Simulation summary

compound	symmetry	system	functional	hole mass in HSE06, in the lightest direction [mₑ]	density-of-states mass of the holes in HSE06 [mₑ]	assured density-of-states mass of the holes in HSE06 [mₑ]	complexity factor of the holes in HSE06	assured complexity factor of the holes in HSE06	least vertical distance from the holes' band to the next, near its edge, in HSE06 [eV]
WSn<sub>2</sub>ZnBa<sub>4</sub>O<sub>12</sub>	P4/mmm, tetragonal	carriers: holes	HSE06	0.46	1.76	1.76	4	4	0.54